Computed values

CaSn3Te4 (I4/mmm); r2SCAN+rVV10; dE_g/dP: -61.0 meV/GPa; theoretical bandgap volume deformation potential α$_{V}$: 2.78 eV; theoretical volume deformation potential of the minimum direct band gap: 2.78 eV; bulk modulus: 45.6 GPa
CoPt (Cmcm); r2SCAN meta-GGA; mean atoms-in-molecules (AIM) basin volume for Co: 9.9 Å^3; mean atoms-in-molecules (AIM) basin volume for Pt: 16.7 Å^3
ZrCuSiAs-type LaZnAsO (P4/nmm); r2SCAN shifted to the HSE06 gap; theoretical energy difference ΔE (absorption onset minus band gap): 1.21 eV; lowest photon energy with direct absorption coefficient α$_{dir}$ ≥ 10 μm⁻¹: 2.99 eV; linear absorption coefficient (direct transitions, 589 nm): 0.033 per μm; photovoltaic efficiency limit of a 0.5 μm film from direct optical transitions: 6.1 %
Ag3SiS4 (I-42m); r2SCAN meta-GGA; hyperbolic bandwidth: 0.00 eV; average interband dielectric loss factor ε″ over the 800–2500 nm band: 7.0
Hf4InAlN2 (P-6m2); r2SCAN meta-GGA; position of the reflectivity dip: 560 nm; reflectance at the dip: 47 %
Rb$_{2}$K$_{3}$NaF$_{6}$ (C2/m, #12); HSE06 hybrid DFT; theoretical band-gap energy: 7.92 eV
MgVTeO$_{6}$ (P$\bar{3}$1c, #163); r2SCAN meta-GGA; m$_{h}$* (ab plane): 5.0 mₑ; c-axis hole mass m$_{h}$,c: 14 mₑ
TiPdIn$_{2}$ (P4/mmm, #123); r2SCAN meta-GGA; position of the reflectivity dip: 560 nm; reflectance at the dip: 44 %
Y$_{2}$Pd$_{3}$Ag$_{2}$ (C2/m, #12); r2SCAN meta-GGA; second-order elastic constant C$_{44}$: 56.8 GPa; second-order elastic constant C$_{55}$: 33.1 GPa; second-order elastic constant C$_{66}$: 55.0 GPa; second-order elastic constant C$_{15}$: -9.8 GPa; second-order elastic constant C$_{25}$: 3.2 GPa; second-order elastic constant C$_{35}$: 5.5 GPa
Ni$_{5}$Zn$_{4}$Al (P4/mmm, #123); r2SCAN meta-GGA; principal EFG component V$_{zz}$ at the Al site: -0.29 ×10²¹ V/m²; quadrupole asymmetry parameter for aluminum: 0.00; magnitude of the Al quadrupole coupling constant: 1.01 MHz; highest zero-field quadrupole resonance frequency of the Al nuclei: 0.303 MHz
BaAgP (P213); r2SCAN+rVV10; energy above the convex hull: 58 meV atom⁻¹; cohesion energy: 3.81 eV/atom; density ρ: 5.77 g/cm³
Ba2CaPbF8 (I4/mmm); r2SCAN meta-GGA; energy above the convex hull: 35 meV atom⁻¹; cohesion energy: 5.09 eV/atom; density ρ: 5.34 g/cm³; energy of formation including the spin-orbit interaction: -3.725 eV/atom
BaRh2Zn (R3m); r2SCAN meta-GGA; free-carrier plasma frequency: 2.88 eV; rms Fermi velocity ⟨v_F²⟩^(1/2): 2.72 ×10⁵ m/s; product of electrical resistivity ρ and carrier mean free path λ: 23.5 ×10⁻¹⁶ Ω m²; minimum plasma energy ħω_p: 1.69 eV; highest plasma frequency ω$_{p}$ in any direction: 3.32 eV; product of bulk resistivity and mean free path (ρ$_{0λ}$) along the optimal axis: 16.9 ×10⁻¹⁶ Ω m²
MoO(PO$_{4}$) (P4/n, #85); HSE06 hybrid DFT; theoretical direct band gap: 2.76 eV
Ti$_{3}$Rh$_{4}$Al$_{8}$ (Fm$\bar{3}$m, #225); r2SCAN meta-GGA; partial DOS of Ti 3d states at E$_{F}$ per eV and Ti atom: 0.83; partial DOS of Rh 4d states at E$_{F}$ per eV and Rh atom: 0.26; partial DOS of Al 3p states at E$_{F}$ per eV and Al atom: 0.16
Sr2ScPd4Ge3 (P-4m2); r2SCAN meta-GGA; bare Drude plasma energy: 3.54 eV; unscreened plasma energy (minimum over polarisation directions): 2.30 eV; lowest plasmon energy ħω_pl: 13.27 eV; localised surface plasmon Q factor (−ε$_{1}$/ε$_{2}$) for 633 nm light: 0.50; fraction of incident sunlight absorbed by an opaque specimen: 43 %; VLT (10 nm film): 41 %